Compound; Symmetry; Functional; Result
orthorhombic Na2B5C2N3; C222_1; r2SCANh; E_form -0.81 eV/atom
rhombohedral YHf2ZrN4; R-3m; DFT (r2SCAN); atomic volume 12.3 A^3/atom
Ta2Co2GeSi; P21/m; DFT (r2SCAN); "volumetric mass density 11.99 g/cm3; energy relative to competing phases 53 meV atom⁻¹; cohesive energy E_c 6.17 eV/atom; total DOS at the Fermi energy 0.22 per eV per atom"
trigonal ScSbO3; P-31c; DD-r2SCANH with spin-orbit coupling; computed energy gap 5.00 eV
orthorhombic Na4MgWN4; I222; hybrid DFT (HSE06); "computed E_g^dir 3.24 eV; computed E_g^SOC 2.90 eV; volumetric mass density 3.95 g/cm3; energy relative to competing phases 49 meV atom⁻¹"
orthorhombic La12AlGe8Si3; Amm2; DFT (r2SCAN); "largest site-resolved magnetic moment 0.16 μ_B; μ_0M 0.00 T; magnitude of the spin polarization at the Fermi level 0.00 %; energy advantage of parallel spin alignment over the best alternative arrangement -11 meV per magnetic atom"
cubic SnTa2F12; P2_13; DFT (r2SCAN); "volumetric mass density 5.04 g/cm3; energy relative to competing phases 5 meV atom⁻¹; cohesive energy E_c 5.22 eV/atom"
hexagonal NaZr6Ta3Nb6N12S6; P-62m; DFT (r2SCAN); total magnetic moment per atom 0.00 μB/atom